First-principles data

Crystal  Space group  System  Method  Remark  Result
β-Si3N4  P63/m  Si on N's site next to Si on N's site, charge -1, spin 1/2, on the N site with 3 Si at a mean 1.73 Å and the N site with 3 Si at a mean 1.73 Å, about C1 symmetry, nucleus: N with 3 Si at 1.69 to 1.77 Å, 1.77 Å from the atom with the most spin  PBEsol on HSE06 geometries  this charge is never the stable one  a_iso(¹⁴N) 34.6 MHz; nitrogen-14 anisotropic hyperfine parameter (A∥ − a)/2 4.92 MHz; CQ(¹⁴N) -1.22 MHz; Voronoi spin population of the atom 0.117 electrons
zincblende BN  -  C_{N}–Be_{B} complex, charge -1, spin 1/2, about C3v symmetry, nucleus: N with 4 B at 1.55 to 1.59 Å, 2.45 Å from the atom with the most spin, mean of 3 alike  HSE06 hybrid DFT  -  a_iso(¹⁴N) 11.3 MHz; nitrogen-14 anisotropic hyperfine parameter (A∥ − a)/2 2.77 MHz; CQ(¹⁴N) 0.08 MHz; Voronoi spin population of the atom 0.045 electrons; s-orbital spin population in the atom's PAW sphere 0.004 electrons; spin-up minus spin-down p occupation in the atom's PAW sphere 0.033 electrons
GaN  -  Ca_{Ga}–Al_{Ga} complex, charge +1, spin 1, about C1 symmetry, nucleus: N with 3 Ga at 1.96 to 1.98 Å and 1 Ca at 2.27 Å, with the most spin  DD-PBE0 on HSE06 geometries  -  a_iso(¹⁴N) 11.9 MHz; nitrogen-14 anisotropic hyperfine parameter (A∥ − a)/2 16.5 MHz; CQ(¹⁴N) 3.51 MHz; Voronoi spin population of the atom 0.698 electrons
AlN  -  O_{N}–Ge_{Al} complex, charge +1, spin 1/2, about Cs symmetry, nucleus: N with 1 Ge at 1.89 Å and 3 Al at 1.90 to 1.93 Å, 1.89 Å from the atom with the most spin, mean of 2 alike  DD-PBE0 on HSE06 geometries  this charge is never the stable one  a_iso(¹⁴N) 24.4 MHz; nitrogen-14 anisotropic hyperfine parameter (A∥ − a)/2 4.43 MHz; CQ(¹⁴N) 1.90 MHz; Voronoi spin population of the atom 0.087 electrons
hafnon (HfSiO4)  -  N_{O}–N_{O} complex, charge +1, spin 1/2, about C1 symmetry, nucleus: N with 1 N at 1.37 Å, 1 Si at 1.78 Å and 1 Hf at 2.14 Å, part of the defect and with the most spin  r2SCAN on HSE06 geometries  a lower, rearranged state exists; in a test radical the isotropic part was over 25% off the all-electron value  a_iso(¹⁴N) 44.9 MHz; nitrogen-14 anisotropic hyperfine parameter (A∥ − a)/2 31.5 MHz
monoclinic HfO2  -  Cu_{i}–N_{O} complex, charge +1, spin 1/2, on the O site with 3 Hf at a mean 2.08 Å, about C1 symmetry, nucleus: N with 1 Cu at 1.90 Å and 3 Hf at 2.09 to 2.14 Å, part of the defect, 1.9 Å from the atom with the most spin  HSE06 hybrid DFT  -  a_iso(¹⁴N) 9.23 MHz; nitrogen-14 anisotropic hyperfine parameter (A∥ − a)/2 7.00 MHz; CQ(¹⁴N) 2.83 MHz; EFG asymmetry (Vxx − Vyy)/Vzz 0.12; Voronoi spin population of the atom 0.137 electrons; s-orbital spin population in the atom's PAW sphere 0.005 electrons
sinoite (Si2N2O)  -  Cr_{Si}, charge 0, spin 1, about C1 symmetry, nucleus: N with 2 Si at 1.71 Å and 1 Cr at 1.83 Å, 1.83 Å from the atom with the most spin  DD-PBE0 on HSE06 geometries  -  a_iso(¹⁴N) -5.14 MHz; nitrogen-14 anisotropic hyperfine parameter (A∥ − a)/2 -0.98 MHz; CQ(¹⁴N) -1.59 MHz; Voronoi spin population of the atom 0.011 electrons
C-type Y2O3  -  H_{i}–N_{O} complex, charge -1, spin 1/2, about C1 symmetry, nucleus: N with 1 H at 1.03 Å and 4 Y at 2.32 to 2.43 Å, part of the defect, 2.43 Å from the atom with the most spin  DD-PBE0 on HSE06 geometries  this charge is never the stable one  a_iso(¹⁴N) 3.05 MHz; nitrogen-14 anisotropic hyperfine parameter (A∥ − a)/2 0.23 MHz; CQ(¹⁴N) 2.71 MHz; Voronoi spin population of the atom 0.005 electrons